Computed values

Ba$_2$CoNPt (space group P4/mmm), at 4 GPa by DFT (LDA) -> largest spin moment on one atom 0.610 μB
Ba2 Bi1 Hf1 O6 (space group No. 148) by DFT (LDA) -> calculated band gap 0.00 eV
Cd1 N1 O2 Ta1 (space group No. 99) by HISS+SOC -> mean electron effective mass 0.32 m_e
Sn4ZnSe5 (space group I4) by hybrid DFT (HSE06) -> calculated band gap 0.77 eV
B$_4$CrW (space group P6/mmm) by DFT (PBEsol) -> lowest optical phonon at the zone centre (negative if imaginary) -45.62 cm⁻¹
B2 Dy1 Fe3 (space group No. 191) by hybrid DFT (HSE06) -> spin polarisation near the Fermi level 24.44 %, largest spin moment on one atom 4.802 μB
CoF$_4$Rb$_2$ (space group I4/mmm), +2% uniaxial strain parallel to [110] by PBEsol+DMFT -> largest lasting moment of a d shell in the paramagnet 2.932 μB, largest instantaneous moment of a d shell 2.943 μB
AlGaInN$_4$Sc (space group Pm) by PET-OMat-S (machine-learned potential) -> bulk modulus 150 GPa
Li$_2$Pd$_3$Sr (space group P6/mmm) by PET-OMat-S (machine-learned potential) -> shear modulus (Hill average) 30.57 GPa, Young's modulus (Hill average) 79.08 GPa, elastic constant C11 124.1 GPa, elastic constant C12 50.52 GPa, elastic constant C13 33.79 GPa, elastic constant C33 97.23 GPa
Hf2ZrSnS8 (space group C2/m) by r2SCAN+D3(BJ) -> volume 22.7 Å³/atom
MnPd5Si (space group P4/mmm), +1.2% biaxial strain in the (001) plane by DFT (PBEsol) -> strain normal to the (001) plane -1.250 %
In$_2$SeTe (space group P6$_3$mc) by evGW0@r2SCAN -> calculated band gap 1.13 eV
PdSn$_4$ (space group Ccce), +2% uniaxial strain parallel to [100] by PET-MAD-S 1.6 (machine-learned potential) -> energy relative to the unstrained cell 1.680 meV/atom, uniaxial stress, positive in tension 1.119 GPa
Al$_2$Ga$_2$N$_5$Sc (space group I-4m2), +1% biaxial strain in (001), no Poisson relaxation by mTASK -> calculated band gap 3.80 eV
NiO$_6$SrTe (space group P312) by MS1 -> calculated smallest direct gap 1.955 eV
CrMoNi$_2$Ti$_4$ (space group P4/mmm) by hybrid DFT (HSE06) -> calculated band gap 0.00 eV
CdCN2 (space group P63/mmc) by DFT (PBEsol) (remark: doubtful) -> mean electron effective mass 0.51 m_e
LiNaNb$_2$Se$_4$ (space group P-3m1) by DFT (r2SCAN) -> volume 19.3 Å³/atom
Bi$_2$GeTe$_4$ (space group R-3m), -2.4% uniaxial strain parallel to [11-20] by GFN1-xTB (tight binding) -> energy relative to the unstrained cell 1.844 meV/atom, uniaxial stress, positive in tension -0.951 GPa
L21 Co$_2$SnV by DFT (PBEsol) -> elastic constant C12 170.9 GPa, elastic constant C44 105.9 GPa, largest spin moment on one atom 1.045 μB, Poisson's ratio (Hill average) 0.338, longitudinal speed of sound in a polycrystal 5.673 km/s, transverse speed of sound in a polycrystal 2.808 km/s
CoFeMnNi (space group R3m), +1.5% equibiaxial strain in (0001) by DFT (PBEsol) -> net magnetic moment 0.88 μB/atom; vs experiment: unstrained CoFeMnNi (fcc, Fm-3m): saturation moment per atom 0.19 μB (as-cast, not at 0 K)
Ni6PtGe4 (space group P3m1), +3% shear strain between [11-20] and [0001] by SCAN+rVV10 -> density of states within about 0.4 eV of the Fermi level 0.573 states/eV per atom
PbB2O3F2 (space group P31m) by SCAN+rVV10 -> hole mass (harmonic mean over directions) 1.681 m_e
Br$_2$GaI (space group P6$_3$/mmc) by DFT (LDA) (remark: doubtful: it includes the strain energy of another functional's geometry) -> formation energy -0.49 eV/atom
CaGeF6 (space group P-31c) by BEEF-vdW (remark: doubtful: it includes the strain energy of another functional's geometry) -> formation energy -3.13 eV/atom
magnesium ditantalate (space group C2/m) by DFT (PBEsol) -> median energy of the optical transitions 8.227 eV
Al$_2$GeO$_6$Zn (space group R3) by SevenNet-l3i5+D3(BJ) (machine-learned potential) -> volume 9.3 Å³/atom
U2PtC2 (space group I4/mmm) by MACE-MPA-0 (machine-learned potential) -> lowest optical phonon at the zone centre (negative if imaginary) 82.96 cm⁻¹
AuC2N3 (space group Cmcm) by GAM (remark: doubtful: it includes the strain energy of another functional's geometry) -> formation energy 0.35 eV/atom
IrOSr$_6$ (space group P-31m) by hybrid DFT (HSE06) -> volume 40.4 Å³/atom
calcium wolframate (space group I4$_1$/a), +2% equibiaxial strain in (100) by DFT (PBEsol) -> mean electron effective mass 3.17 m_e
In4Al3P5As2 (space group R3m), +3% uniaxial strain along [11-20] by hybrid DFT (HSE06) -> calculated band gap 1.58 eV